With r²SCAN+rVV10, we obtain for wurtzite-type AlN with indium substituted on 4.17% and gadolinium on 4.17% of the cation sites (fully relaxed, single Al$_{44}$In$_2$Gd$_2$N$_{48}$ SQS) a static permittivity perpendicular to c (at fixed strain) of 8.32 and a static permittivity along c (at fixed strain) of 9.83.